rev-vdW-DF2 gives the reaction H2* → 2 H* on Si-terminated TiSi(210) (axes b < c < a) a breaking H–H bond length in the transition state of 1.36 Å, a transition-state imaginary-mode wavenumber with immobile slab atoms, sign dropped of 867 cm^-1, a q$_{Bader}$(ads) at the TS of -0.64 e and a ΔZPE‡ (forward) of -0.14 eV.
rev-vdW-DF2 gives the reaction H2* + Cl* → HCl* + H* on Si-terminated MnP-type RhSi(011) (axes b < a < c) a breaking H–H bond length in the transition state of 1.14 Å, a H-Cl separation at the saddle point for the nascent bond of 1.49 Å, a transition-state imaginary-mode wavenumber with immobile slab atoms, sign dropped of 569 cm^-1, a q$_{Bader}$(ads) at the TS of -0.65 e and a ΔZPE‡ (forward) of 0.00 eV.